DFT results

bare monoclinic HfO2(001), Cl atom (bonded to Ta; Cl-Ta 2.33 Å) of intact adsorbed TaCl5, coverage 0.95 per nm² by HSE06 ΔSCF on r2SCAN+rVV10 geometries (remark: its lab check passed, but had no case like this; the surface is metastable, as it has a lower form; at best metastable, as a reacted form is lower) => E$_{B}$(Cl 2p3/2) (adsorbate-free surface E$_{vac}$ = 0, calibrated to one experimental line) 204.94 eV